{"compound": "gallium phosphide(110) surface", "system": "7.7 Å thick", "method": "DFT-PBEsol", "surface energy γ [J m⁻²]": 0.9, "expt.": "surface energy = 1.5 J/m² (single crystal, (110) face, indentation bend fracture)"}
{"compound": "MgZnO2", "space_group": "P4/mmm", "method": "PBE+D3", "direction-averaged optical dielectric constant": 4.336, "direction-averaged n(0)": 2.082}